DFT-r2SCAN predicts that Nb5B6 (Cmmm) has an avg. Im ε_inter for λ from 800 to 2500 nm of 38.

DFT-r2SCAN gives tetragonal Sc4TaCo5 (No. 123) (remark: metallic, and in good metals electrons carry most of the heat) a ratio of bulk to shear moduli (K/G) of 1.65, a longitudinal wave speed c_L of 5.47 km s⁻¹, a transverse elastic wave velocity v_t of 3.17 km s⁻¹, an average sound velocity of 3.52 km s⁻¹, a Debye temperature of 421 K and an amorphous limit of the lattice thermal conductivity of 1.1 W/m·K.

r2SCAN+rVV10 gives monoclinic CsAtBr4 (No. 15) a computed energy gap of 2.18 eV.

DFT-r2SCAN predicts that trigonal Y2Au12Si7 (No. 147) has an average partial charge on yttrium by Bader partitioning of 1.85 e, an average partial charge on gold by Bader partitioning of -0.75 e and an average partial charge on silicon by Bader partitioning of 0.76 e.